With ωB97M-V/SMD//B3LYP-D4 with no outer waters, we obtain for [Ni(H2O2)(O2)(H2O)4]+ in water (octahedral, quartet, ligand bound by 1 O and 1 OH, protonated at O and coordinated O; ligand, in any protonation state: peroxide) (remark: a ligand is largely a radical, so the oxidation state is only formal) an intrinsic atomic orbital charge on Ni of 1.37 e, an intrinsic atomic orbital charge on the O2 ligand of -0.72 e, an intrinsic atomic orbital charge on the H2O2 ligand of -0.01 e, a mean intrinsic atomic orbital charge per water ligand of 0.09 e, an intrinsic atomic orbital charge on the most positive H of 0.441 e and a spin population on Ni of 1.75.